DFT results

## monoclinic CdMg2O3 (C2/m, no. 12), -1.5% (100) biaxial strain
GGA-PBEsol results
distance from cadmium to the furthest atom in its first coordination sphere: 2.366 Å
out-of-plane strain normal to (100): 1.327 %

## monoclinic cadmium metastannate (Cm, no. 8), +1% (100) biaxial strain
GGA-PBE results
distance from cadmium to the furthest atom in its first coordination sphere: 2.340 Å
out-of-plane strain normal to (100): -0.775 %

## CdZn11 (Pmm2)
GGA-PBE results
distance from cadmium to the furthest atom in its first coordination sphere: 2.981 Å

## monoclinic Cd3S2Se (Cm, no. 8), -2.25% (100) biaxial strain
GGA-PBEsol results
distance from cadmium to the furthest atom in its first coordination sphere: 2.618 Å
out-of-plane strain normal to (100): 2.759 %

## orthorhombic ordered Cd0.375Zn0.625 (Pmm2, no. 25)
GGA-PBEsol results
distance from cadmium to the furthest atom in its first coordination sphere: 3.040 Å

## CdHfSi2O7 (C2), -0.8% biaxial strain in the (100) plane
GGA-PBEsol results
distance from cadmium to the furthest atom in its first coordination sphere: 2.257 Å
out-of-plane strain normal to (100): 0.785 %

## monoclinic ordered Mg0.25Cd0.5Zn0.25S (Pm, no. 6), +2.4% (001) biaxial strain
GGA-PBEsol results
distance from cadmium to the furthest atom in its first coordination sphere: 2.548 Å
out-of-plane strain normal to (001): -2.494 %

## PbCd5S2Se4 (Cm), -1.5% uniaxial strain along [010]
r²SCAN results
distance from cadmium to the furthest atom in its first coordination sphere: 2.711 Å
mean transverse strain ε_trans: 0.500 %

## Cd2SSe (C2/m), +1.5% biaxial strain in the (100) plane
GGA-PBE results
distance from cadmium to the furthest atom in its first coordination sphere: 3.093 Å

## orthorhombic CdSe6Sn5 (Cmm2, no. 35), -0.5% [010] uniaxial strain
rVV10 results
distance from cadmium to the furthest atom in its first coordination sphere: 2.731 Å
mean transverse strain ε_trans: 0.167 %

## orthorhombic ordered Mg0.5Cd0.5Se0.25Te0.75 (Amm2, no. 38), +1% [001] uniaxial strain
GGA-PBE results
distance from cadmium to the furthest atom in its first coordination sphere: 2.859 Å
mean transverse strain ε_trans: -0.382 %

## orthorhombic CdF3H3Ti (Pmmm, no. 47), -1.2% [010] uniaxial strain
GGA-PBEsol results
distance from cadmium to the furthest atom in its first coordination sphere: 1.887 Å
mean transverse strain ε_trans: 0.064 %

## monoclinic Cd2LaNaP4Zn2 (Pm, no. 6), +1% [010] uniaxial strain
GGA-PBEsol results
distance from cadmium to the furthest atom in its first coordination sphere: 2.623 Å
mean transverse strain ε_trans: -0.276 %

## orthorhombic ordered Mg0.2Cd0.8Te (Imm2, no. 44), +3.6% (010) biaxial strain
GGA-PBE results
distance from cadmium to the furthest atom in its first coordination sphere: 2.929 Å
out-of-plane strain normal to (010): -2.794 %

## orthorhombic Cd2HgS3 (Imm2, no. 44), -2.25% (001) biaxial strain
GGA-PBEsol results
distance from cadmium to the furthest atom in its first coordination sphere: 2.514 Å
out-of-plane strain normal to (001): 3.300 %

## orthorhombic ordered Cd0.75Zn0.25Te0.5Se0.5 (Cmm2, no. 35), +0.75% [010] uniaxial strain
DFT-LDA results
distance from cadmium to the furthest atom in its first coordination sphere: 2.757 Å
mean transverse strain ε_trans: -0.267 %